With r2SCAN, we obtain for Ba6Mg7F26 in Immm a Raman shift of the strongest line of 222 cm-1, an integrated intensity of the strongest Raman line as a percentage of the total of 14, a scattering efficiency of the strongest Raman line of 3.5 ×10⁻⁹ per cm per sr, a spectrally integrated Raman efficiency (all bands) of 25 ×10⁻⁹ per cm per sr and an isotropic average of the electronic dielectric tensor of 2.27. With r²SCAN+rVV10 and r²SCAN, we obtain for AgAlTeS in I212121 a Raman shift of the strongest line of 255 cm-1, an integrated intensity of the strongest Raman line as a percentage of the total of 36, a scattering efficiency of the strongest Raman line of 970 ×10⁻⁹ per cm per sr, a spectrally integrated Raman efficiency (all bands) of 2700 ×10⁻⁹ per cm per sr and an isotropic average of the electronic dielectric tensor of 6.53.